Calculated properties

When Bi2F4O [C2/c, #15] is calculated with AMSET without the carriers' screening of phonons (r²SCAN's bands fitted to HSE06's, with spin-orbit coupling), the hole mobility at 600 K (AMSET) is 0.0 cm²/Vs, the (S²σ)_max for hole doping (AMSET, T = 600 K) is 0.8 μW/(cm K²), the S (AMSET, p = 10¹⁹ cm⁻³, T = 600 K) is 546 μV/K, the p-type zT_max at 600 K for an assumed κ_lat is 0.05, the hole drift mobility along the second-best axis at T = 600 K from AMSET is 0.0 cm²/Vs and the 1/τ_POP (holes, pure crystal, 600 K) is 1211.3 per ps.
When AgAs2In3Te2 [P-4m2, #115] is calculated with r²SCAN+rVV10, the phonon MFP at 50% of cumulative κL at 300 K from the Boltzmann transport equation with r2SCAN is 19.2 nm and the fractional four-phonon contribution to the inverse lifetime of heat-carrying phonons at 300 K from Boltzmann transport theory at the r2SCAN level is 29.1 %.
We ran phonons alone in PBEsol, with the spins held in order, at 300 K on Co8Mn [I4/mmm, #139] and found that its mean free path of conduction electrons at 300 K limited by lattice vibrations alone is 17.9 nm and its ρph(300 K) is 8.08 micro-ohm cm.
When CuTe4V2 [C2/m, #12] is calculated with r2SCAN, the bulk elastic modulus is 56 GPa.
We ran linear response in r²SCAN on Y6Ga2N [Fm-3m] and found that its electron-phonon interaction constant λ is 0.491.
We ran r²SCAN+rVV10, with independent particles on Ge2Sc5Te2 [Cmce, #64] and found that its Im(ñ) of the film at 365 nm is 1.82 and its film n at 365 nm is 2.52.
We ran HSE06 on CsMg4P3 [P4/mmm, #123] and found that its volume is 25.2 Å³ per atom.
When Na3ScF6 [P21/c] is calculated with HSE06, the birefringence at 193 nm from the HSE06 band structure is 0.007 and the HSE06 refractive index at 193 nm is 1.47.
When Nb5Se2 [I4/mmm, #139] is calculated with PBEsol, harmonic, the PBEsol frequency of the lowest zone-center optical mode (imaginary given as negative) is 31 cm-1, the PBEsol maximum zone-center phonon frequency without the nonanalytic term is 232 cm-1, the minimum phonon wavenumber over wave vectors that double the unit cell (DFT-PBEsol, negative when imaginary) is -3 cm-1 and the maximum lattice vibrational frequency at the PBEsol level is 251 cm-1.
When CsMnSe3Sm [Cmcm, #63] is calculated with r²SCAN+rVV10 (remark: 4f moments left out), the magnetic moment per atom is 0.00 Bohr magnetons per atom.
We ran HSE06 on Ra2S4Zr [I4/mmm, #139] and found that its theoretical energy band gap is 1.50 eV.
When BiNiTe (211) [P2_13, #198] (without spin polarization) is calculated with r²SCAN+rVV10, the specific surface energy is 0.77 J m-2.